Simulation summary

At the Boltzmann transport at a constant relaxation time (r2SCAN's bands fitted to HSE06's, with spin-orbit coupling) level, the indium gallium nitride In5Ga2N7 (space group P31, trigonal) (temperature: 600, bands: hse06, doping: 19) shows a Seebeck coefficient with 10¹⁹ holes per cm³ at 600 K from the bands alone of 506 μV/K, a conductivity mass with 10¹⁹ holes per cm³ at 600 K of 1.16 mₑ, a complexity factor with 10¹⁹ holes per cm³ at 600 K of 3.3, a peak power factor with holes at 600 K for 10 fs of 35.1 μW/(cm K²), a peak power factor with holes at 600 K for 10 fs along the best axis of 41.0 μW/(cm K²) and a ratio of the best axis's peak power factor with holes at 600 K to the worst axis's at that doping of 1.3.

At the Boltzmann transport at a constant relaxation time (r2SCAN's bands fitted to HSE06's, with spin-orbit coupling) level, Cu2AuVSe4 (space group P31) (temperature: 600, bands: hse06, doping: 19) shows a Seebeck coefficient with 10¹⁹ holes per cm³ at 600 K from the bands alone of 466 μV/K, a conductivity mass with 10¹⁹ holes per cm³ at 600 K of 0.78 mₑ, a complexity factor with 10¹⁹ holes per cm³ at 600 K of 3.8, a peak power factor with holes at 600 K for 10 fs of 35.7 μW/(cm K²), a peak power factor with holes at 600 K for 10 fs along the best axis of 36.7 μW/(cm K²) and a ratio of the best axis's peak power factor with holes at 600 K to the worst axis's at that doping of 1.1.

According to Boltzmann transport at a constant relaxation time (r2SCAN's bands fitted to HSE06's, with spin-orbit coupling), mercury(II) sulfide (space group Pnma, orthorhombic) (temperature: 600, bands: hse06, doping: 19) has a Seebeck coefficient with 10¹⁹ holes per cm³ at 600 K from the bands alone of 545 μV/K, a conductivity mass with 10¹⁹ holes per cm³ at 600 K of 1.18 mₑ, a complexity factor with 10¹⁹ holes per cm³ at 600 K of 5.0, a peak power factor with holes at 600 K for 10 fs of 56.3 μW/(cm K²), a peak power factor with holes at 600 K for 10 fs along the best axis of 109.9 μW/(cm K²) and a ratio of the best axis's peak power factor with holes at 600 K to the worst axis's at that doping of 12.5.

According to Boltzmann transport at a constant relaxation time (r2SCAN's bands fitted to HSE06's, with spin-orbit coupling), the rubidium copper vanadium telluride RbCu2VTe4 (space group Ama2, orthorhombic) (temperature: 600, bands: hse06, doping: 19) has a Seebeck coefficient with 10¹⁹ holes per cm³ at 600 K from the bands alone of 415 μV/K, a conductivity mass with 10¹⁹ holes per cm³ at 600 K of 0.92 mₑ, a complexity factor with 10¹⁹ holes per cm³ at 600 K of 1.6, a peak power factor with holes at 600 K for 10 fs of 17.6 μW/(cm K²), a peak power factor with holes at 600 K for 10 fs along the best axis of 25.7 μW/(cm K²) and a ratio of the best axis's peak power factor with holes at 600 K to the worst axis's at that doping of 2.2.